Simulation summary

When 6-atom Mg cluster supported on α-cristobalite SiO$_{2}$(101) with a single-silanol density of 4.9 nm⁻² (energetically preferred flat adsorption geometry) is calculated with r2SCAN+rVV10 (remark: the flat form isn't level), the smallest Mg-Mg separation within the cluster is 2.91 Å, the shortest bond length to surface O is 2.14 Å, the Σm_Hirshfeld over the cluster atoms (spin only) is 0.0 μ_B and the adhesion energy of the cluster to the support, without cluster relaxation energy (positive = attractive) is 1.47 eV.

When a 6-atom Mg cluster on Ta(110) (lowest flat-lying form) is calculated with r2SCAN+rVV10, the smallest Mg-Mg separation within the cluster is 3.08 Å, the shortest bond length to surface Ta is 2.86 Å, the Σm_Hirshfeld over the cluster atoms (spin only) is 0.0 μ_B and the adhesion energy of the cluster to the support, without cluster relaxation energy (positive = attractive) is 12.05 eV.

When magnesium cluster (n = 5) on a monolayer MoTe$_{2}$ support (energetically preferred flat adsorption geometry) is calculated with r2SCAN+rVV10, the smallest Mg-Mg separation within the cluster is 3.02 Å, the shortest bond length to surface Te is 3.06 Å, the Bader net charge on the supported cluster (positive = electron-deficient) is 2.32 e, the Σm_Hirshfeld over the cluster atoms (spin only) is 0.0 μ_B and the adhesion energy of the cluster to the support, without cluster relaxation energy (positive = attractive) is 2.70 eV.

We ran PBEsol on a 4-atom Mg cluster on bare β-Mo$_{2}$N(001) (most stable three-dimensional or standing geometry) (remark: the heaped form may be barely stable, or a saddle) and found that its smallest Mg-Mg separation within the cluster is 3.04 Å, its shortest bond length to surface N is 2.10 Å, its Bader net charge on the supported cluster (positive = electron-deficient) is 2.83 e, its Σm_Hirshfeld over the cluster atoms (spin only) is 0.0 μ_B and its adhesion energy of the cluster to the support, without cluster relaxation energy (positive = attractive) is 5.66 eV.